HSE06@PBE gives Pb2SiN2Cl2 in C2/m (external pressure of 2 GPa) a theoretical smallest direct gap of 3.412 eV.
r2SCAN predicts that ordered Sn0.5Ge0.5 in Fmmm has a longest center-to-vertex distance in the Ge coordination polyhedron of 2.822 Å.
LDA predicts that ZrIr4Al in F-43m has a DOS within ~0.2 eV of EF of 0.737 states/eV per atom.
PBEsol gives TaPd3 in Pm-3m (keeping the TaRh3 lattice) (remark: without LO-TO splitting) a highest Γ-point phonon frequency of 233 1/cm.
PBEsol gives Si6O in P-31c a cell volume per atom of 13.0 Å3/atom.
PET-OMAD-S+D3(BJ) (machine-learned potential) predicts that HfSSe in P3m1 has a cell volume per atom of 21.4 Å3/atom.
rev-vdW-DF2 predicts that PbGeO2 in Cm (external pressure of 2 GPa) (remark: doubtful) has a hole effective mass (harmonic mean over directions) of 2.646 m_e.
PBEsol predicts that HfV3N4 in Cmmm has a net magnetization of 0.14 Bohr magnetons per atom.
SevenNet-l3i5 (machine-learned potential) predicts that IrNi3Si4 in Pm (remark: without LO-TO splitting) has a highest Γ-point phonon frequency of 380 1/cm.
PBE predicts that L12 MnPt3 (collinear AFM, moments changing sign from one (110) plane to the next) has a DOS within ~0.4 eV of EF of 0.822 states/eV per atom and a max. atomic spin moment ms of 3.704 μ_B. Experimentally, MnPt3 (Pm-3m) has an ordered moment of 3.6 μB (for Mn).
PBEsol predicts that ZnSiO3 (zinc metasilicate) in C2/m (-2.25% [010] uniaxial strain, lateral dimensions fixed) has an energy difference ΔE with respect to the unstrained lattice of 6.093 meV atom⁻¹ and a uniaxial tensile stress (negative in compression) of -8.678 GPa.
PBE gives TiN (titanium nitride) (keeping the ZrN lattice) a DOS within ~0.2 eV of EF of 0.607 states/eV per atom, a mean Fermi velocity ⟨vF⟩ of 5.321 10⁵ m/s, a shear modulus (VRH average) of 76.48 GPa, a VRH Young's modulus of 175.5 GPa, a C11 of 133.7 GPa and a C12 of 57.68 GPa. In the lab, unstrained TiN (cubic, Fm-3m) shows a shear modulus of 192 GPa and a Young's modulus of 370 GPa.
PBEsol gives IrOTe in P3m1 a volumetric mass density of 11.36 g/cc, a mean nearest-neighbour (NN) spacing of 2.335 Å, a lattice parameter a of 3.508 Å, a unit-cell parameter c of 4.608 Å and a mean distance d_avg of the 6 nearest atoms from the Ir site of 2.387 Å.
PBEsol gives WVO4 in Pc a mean distance d_avg of the 6 nearest atoms from the W site of 1.975 Å.
PET-OMat-S (machine-learned potential) gives Co4FePt3 in I4/mmm a shear modulus (VRH average) of 95.29 GPa, a VRH Young's modulus of 236.6 GPa, a C11 of 336.0 GPa, a C12 of 45.67 GPa, a C13 of 102.7 GPa and a C33 of 210.1 GPa.
r2SCAN predicts that MgZn4O5 in R3m (remark: doubtful: it includes the strain energy of another functional's geometry) has a formation energy per atom of -1.90 eV per atom.